Simulation summary

Crystal  Space group  System  Method  Result
wurtzite boron phosphide  -  under uniaxial strain of +1.6% in the [112̄0] direction, other dimensions fixed  DFT-PBEsol  lowest optical phonon at the zone centre (negative if imaginary) 208.3 cm⁻¹
Au2AgSn2  P3m1  -  DFT-r2SCAN  density of states within about 0.2 eV of the Fermi level 0.341 states/eV per atom; Drude plasma energy (mean over directions) 6.513 eV; Drude plasma energy (in the basal plane) 6.852 eV; Drude plasma energy (along c) 5.775 eV; resistivity times mean free path, ρλ (mean over directions) 13.14 10⁻¹⁶ Ω m²; resistivity times mean free path, ρλ (in the basal plane) 12.09 10⁻¹⁶ Ω m²
orthorhombic GaAlN₂  Pmmn, no. 59  -  DFT-HSE06  calculated band gap 3.5 eV
Sc2NiAg  P4/mmm  -  HSE12s  elastic Debye temperature 321.1 K